| Crystal | Symmetry | Functional | Remark | Result |
|---|---|---|---|---|
| Sc3ZrSn2 | Cmmm | r²SCAN | - | minimum scandium–tin bond distance d_min 3.01 Å; minimum scandium–zirconium bond distance d_min 3.05 Å |
| HoNi2Ge2 | I4/mmm, No. 139 | r²SCAN | metallic, and in good metals electrons carry most of the heat | Pugh's ductility index (B/G) 2.45; P-wave velocity VP 4.76 km s⁻¹; shear wave velocity 2.45 km s⁻¹; average elastic wave velocity vm 2.74 km s⁻¹; Debye characteristic temperature 326 K; glass limit of κ_lat 0.86 W/mK |
| Ba3Cu2Zn | P4/mmm | r²SCAN | - | 5p-projected electron count per Ba site in the occupied bands 6.0; centroid of the occupied Ba 5p PDOS (EF = 0) -14.14 eV; 3d-projected electron count per Cu site in the occupied bands 9.9; centroid of the occupied Cu 3d PDOS (EF = 0) -2.66 eV; 3d-projected electron count per Zn site in the occupied bands 10; centroid of the occupied Zn 3d PDOS (EF = 0) -7.20 eV |
| Yb3OSF5 | Pm, No. 6 | HSE06 | - | calculated bandgap energy 2.16 eV |
| RbAgNpSe3 | Cmcm | r2SCAN+rVV10 | - | calculated direct band gap 0.82 eV |
| CeEu3O6 | R-3, No. 148 | r²SCAN | - | Drude plasma energy ħΩ_p 0.31 eV; rms electron group velocity at EF 0.22 ×10⁵ m/s; ρ0λ product 115 ×10⁻¹⁶ Ω m²; plasma frequency along the direction where it is lowest 0.28 eV; Drude plasma energy (maximum over directions) 0.37 eV; product of resistivity and electron mean free path along the most favourable axis 83.7 ×10⁻¹⁶ Ω m² |
| CaSc5Bi6 | C2/m, No. 12 | r2SCAN+rVV10 | - | partial DOS of Ca 3d states at EF per eV and Ca atom 0.11; partial DOS of Sc 3d states at EF per eV and Sc atom 0.16; partial DOS of Bi 6s states at EF per eV and Bi atom 0.002; partial DOS of Bi 6p states at EF per eV and Bi atom 0.22 |
| YVCo2Sb2 | Pmn21, No. 31 | r²SCAN | - | 4d-projected electron count per Y site in the occupied bands 2.3; mean energy of the filled yttrium 4d states measured from the valence band edge -2.21 eV; 3d-projected electron count per V site in the occupied bands 3.9; mean energy of the filled vanadium 3d states measured from the valence band edge -1.69 eV; 3d-projected electron count per Co site in the occupied bands 8.0; mean energy of the filled cobalt 3d states measured from the valence band edge -1.42 eV |